Calculated properties

We ran r²SCAN on the V_Mo–P complex in orthorhombic MoN (space group Pnma) (P next to 3 N) (remark: rough, from a coarse k-mesh) and found that its Ω$_{rel}$ is 2.2 Å3.